{"compound": "Pd-site Sb in amorphous Pd80Si20", "system": "mean of the per-site values", "method": "PBEsol on r2SCAN geometries", "remark": "the same calculation in r2SCAN missed its lab check; a learned potential made the glass; some hops differ from the host atom's; sites were chosen for an easy hop of the host's atom", "relative activation energy for vacancy hopping vs Pd (barrier difference less binding) [eV]": -0.23}
{"compound": "Pd-site Ta in amorphous Pd80Si20", "system": "mean of the per-site values", "method": "RPBE on r2SCAN geometries", "remark": "the same calculation in r2SCAN missed its lab check; a learned potential made the glass; some hops differ from the host atom's; sites were chosen for an easy hop of the host's atom", "relative activation energy for vacancy hopping vs Pd (barrier difference less binding) [eV]": 0.37}